DFT results

crystal	functional	difference in %R between polarizations (λ = 250 nm) [points]
AlB2-type yttrium diboride	DFT-r2SCAN	8